Computed values

crystal	symmetry	system	functional	remark	result
monoclinic Ga₄SrO₇	C2/c	Ga-site Ti (Ti_{Ga}) (site 1 of 2), 1 of 8 replaced	HSE06	-	theoretical maximum gap around the Fermi energy 3.304 eV; theoretical energy gap between occupied and unoccupied states 1.443 eV; total spin magnetic moment of the cell 1 Bohr magnetons; max. atomic spin moment m_s 0.694 Bohr magnetons
cubic ordered LiCl₀.₇₅Br₀.₂₅	Pm3̄m	neutral Cl antisite on the Br site (Cl_{Br}), supercell of 32 atoms	RS-DDH	-	theoretical maximum gap around the Fermi energy 8.567 eV; theoretical energy gap between occupied and unoccupied states 8.567 eV
triclinic Zr₃PTe₁₄	P1	distant dopant pair	HSE06+D3(BJ)	doubtful: it includes the strain energy of another functional's geometry	E(pair) − E(isolated defects) -0.026 eV
H₄NI phase III	-	isolated sheet, 2-layer stack	BEEF-vdW	-	cleaving energy 0.25 J/m^2
Np2Se5	P42/nmc	Sb substituting for Se (4-fold site), 5% Sb	r2SCAN	-	density of states within about 0.4 eV of the Fermi energy 0.688 states/eV per atom; spin polarization near E_F 59.39 %; total spin magnetic moment of the cell 27.6 Bohr magnetons; max. atomic spin moment m_s 3.501 Bohr magnetons
tetragonal In₄Ti₅(110) slab	I4/mmm	d_slab = 14.3 Å	LDA	-	WF 4.61 eV
La3YNi14	R3m	-	r²SCAN+rVV10	-	density of states within about 0.4 eV of the Fermi energy 0.822 states/eV per atom; spin polarization near E_F -34.23 %; max. atomic spin moment m_s 0.450 Bohr magnetons
monoclinic TaTe₃	P2₁/m	isolated sheet, 2-layer stack	HSE03	-	theoretical bandgap energy 0.00 eV
tetragonal WCuBa₂O₆	I4/mmm	neutral vacant Ba site (Va_{Ba}), vs. pure elements, 30 atoms/cell	r2SCAN	-	defect formation enthalpy ΔH_f 9.16 eV
orthorhombic ordered Hf₀.₅Zr₀.₅N(010) slab	Pmmn	d_slab = 9.0 Å	PET-OMat-S (machine-learned potential)	-	surface energy 1.16 J/m^2
cubic GaCrV₆	Pm3̄	-	AM05	doubtful: it includes the strain energy of another functional's geometry	E_form -0.13 eV per atom
MnZnGa2	P4/mmm	Hg substituting for Zn, 1 in 8	PBEsol	-	density of states within about 0.4 eV of the Fermi energy 0.345 states/eV per atom; total spin magnetic moment of the cell 0.000 Bohr magnetons; max. atomic spin moment m_s 3.055 Bohr magnetons
tetragonal ordered Mg₀.₂Hg₀.₈S₀.₂Te₀.₈(100) slab	I4̄m2	d_slab = 4.5 Å	SG4	-	CBM depth below vacuum 4.20 eV
tetragonal RhIr₃Ba₄Sb₄F₄	I4̄2m	-	PBEsol	-	E_form -1.80 eV per atom
VIr6Rh	P4/mmm	Nb substituting for V, 1 in 4	HSE06	-	density of states within about 0.4 eV of the Fermi energy 0.675 states/eV per atom
Te2O2SeS	Pm	-	HSE06+D3	-	theoretical bandgap energy 2.29 eV